| Compound | Symmetry | Case | Functional | Remark | Result |
|---|---|---|---|---|---|
| sapphire (aluminium oxide) | - | zinc dopant on an aluminum site paired with interstitial hydrogen, charge-state-specific ground-state geometry | DD-r²SCAN | the supercell may bias an open shell's anisotropy; not checked against measurements | linear strain dependence of the formation energy under in-plane biaxial tension on (001), defect charge +1, Fermi level pinned at the valence band edge -173 meV/%; dE_f/dε for uniaxial stress ∥ [100] (ε > 0 in tension, q = +1, EF = E_VBM, min. over orientations) -102 meV/%; maximum strain derivative of the defect formation energy over orientations, uniaxial tension along [100], charge state +1, Fermi level at the VBM -31 meV/% |
| hafnium zirconate | #7 | tungsten dopant on a hafnium site paired with an yttrium dopant on a hafnium site, chemically ordered alloy, most stable configuration at every charge state | r²SCAN | the supercell may bias an open shell's anisotropy; not checked against measurements | dE_f/dε for biaxial strain in the (001) plane, tension positive, q = 0 -45 meV/%; slope of defect formation energy vs. axial tensile strain, uniaxial stress in the [100] direction, q = 0 -10 meV/% |